First-principles data

Ba2ZrTiN4 (P4mm), +2.4% biaxial strain in the (001) plane, other dimensions held / HSE06 / average nearest-neighbour interatomic distance 2.209 Å / smallest first-neighbour distance of barium 2.858 Å / maximum first-shell Ba–neighbour separation r_max 3.523 Å
ZnPbAs2 (I-42d), on the lattice of ZnGeAs2 / r2SCAN / average nearest-neighbour interatomic distance 2.387 Å / average of the 4 shortest interatomic distances from the Pb site 2.586 Å